Calculated properties

FeCo<sub>2</sub>B (Pnma) | HISS | density of states within about 0.4 eV of the Fermi energy: 0.271 states/eV per atom | spin polarization around the Fermi energy: -26.14 %
SnPtS<sub>2</sub>Te<sub>2</sub> (P3m1) | rVV10 (remark: doubtful: it relaxed to a cell whose proportions differ from the given one's by over 8%) | density of states within about 0.4 eV of the Fermi energy: 0.425 states/eV per atom | VRH shear modulus G: 13.05 GPa | Young's modulus (Voigt–Reuss–Hill average): 35.55 GPa | C<sub>11</sub>: 84.74 GPa | C<sub>12</sub>: 48.47 GPa | C<sub>13</sub>: 31.63 GPa
BiSb<sub>2</sub>Te<sub>4</sub> (R-3m), neutral Bi vacancy defect, 28-atom supercell | vdW-DF2 | density of states within about 0.4 eV of the Fermi energy: 0.232 states/eV per atom
L10 TaIr | hybrid DFT (HSE06) | density of states within about 0.4 eV of the Fermi energy: 0.608 states/eV per atom
Hf<sub>5</sub>CuPb<sub>3</sub> (P6<sub>3</sub>/mcm) | r2SCAN+SOC | density of states within about 0.4 eV of the Fermi energy: 0.688 states/eV per atom
ordered PtS<sub>0.6</sub>SeTe<sub>0.4</sub> (P3m1), As at the S position (site 3 of 3), 1 of 9 replaced | HSE06+D3(BJ) | density of states within about 0.4 eV of the Fermi energy: 0.139 states/eV per atom
HfWMo2Si8 (Cmmm), neutral molybdenum monovacancy (V_Mo), 24-atom cell | BLYP | density of states within about 0.4 eV of the Fermi energy: 0.316 states/eV per atom
ZrRhAs (P31m), neutral As vacancy defect (next to 3 Rh and 6 Zr), 27-atom supercell | DFT (r2SCAN) (remark: doubtful: the average over energy may be far from the value at the Fermi level itself, and can even change the other way) | density of states within about 0.4 eV of the Fermi energy: 0.606 states/eV per atom
V2PtSi2 (P4/mbm), Mo substituting for V, 1 in 12 | DFT (r2SCAN) | density of states within about 0.4 eV of the Fermi energy: 0.693 states/eV per atom
Ti5Ge3N (P63/mcm) | DFT (r2SCAN) | density of states within about 0.4 eV of the Fermi energy: 0.547 states/eV per atom
Sr<sub>4</sub>Mg<sub>3</sub> (Cmmm) | optB88-vdW | density of states within about 0.4 eV of the Fermi energy: 1.095 states/eV per atom
MgZrRuRh (F-43m) | DFT (r2SCAN) | density of states within about 0.4 eV of the Fermi energy: 0.532 states/eV per atom
La4Cu3S4O4 (Fmm2), neutral Cu vacancy (site 2 of 2), 30-atom cell | DFT-PBEsol (remark: doubtful: it relaxed to a cell whose proportions differ from the given one's by over 8%) | density of states within about 0.4 eV of the Fermi energy: 0.459 states/eV per atom
Ge<sub>4</sub>Si<sub>11</sub>C (Cm) | rVV10 | density of states within about 0.4 eV of the Fermi energy: 0.055 states/eV per atom
YScZnIn (F-43m) | DFT-PBEsol | density of states within about 0.4 eV of the Fermi energy: 0.713 states/eV per atom
Ag<sub>3</sub>GeS<sub>4</sub> (Pmn2<sub>1</sub>), neutral S vacancy defect (site 2 of 3), 32-atom supercell | DFT-PBEsol | density of states within about 0.4 eV of the Fermi energy: 0.464 states/eV per atom
Hf2TiTaN (P4/mmm) | HISS | density of states within about 0.4 eV of the Fermi energy: 0.414 states/eV per atom
RuAsO<sub>4</sub> (I4<sub>1</sub>md), neutral As vacancy defect, 24-atom supercell | vdW-DF3-opt1 | density of states within about 0.4 eV of the Fermi energy: 0.408 states/eV per atom
6H-BaFeO<sub>3</sub>, Cd at the Fe position (site 2 of 2), 1 of 6 replaced | DFT-PBEsol | density of states within about 0.4 eV of the Fermi energy: 0.290 states/eV per atom | spin polarization around the Fermi energy: -46.66 % | total spin moment per cell: 16.09 Bohr magnetons | largest on-site spin moment: 3.412 Bohr magnetons
Pt2AgGa (Fmmm) | DFT (r2SCAN) | density of states within about 0.4 eV of the Fermi energy: 0.252 states/eV per atom
ordered ZrSb<sub>0.5</sub>As<sub>0.25</sub>P<sub>0.25</sub> (P-3m1), neutral As vacancy defect, 32-atom supercell | DFT (LDA) | density of states within about 0.4 eV of the Fermi energy: 0.479 states/eV per atom
Mg4Zr5 (I4/mmm), neutral Zr vacancy (next to 6 Mg and 6 Zr), 27-atom cell | DFT (r2SCAN) (remark: doubtful: the average over energy may be far from the value at the Fermi level itself, and can even change the other way) | density of states within about 0.4 eV of the Fermi energy: 0.960 states/eV per atom
PtPd<sub>3</sub>Bi<sub>8</sub> (R-3) | hybrid DFT (HSE06) | density of states within about 0.4 eV of the Fermi energy: 0.372 states/eV per atom
Sr<sub>2</sub>AgGa<sub>3</sub> (Fmmm), Zn at the Ga position (site 1 of 2), 1 of 18 replaced | HISS | density of states within about 0.4 eV of the Fermi energy: 0.447 states/eV per atom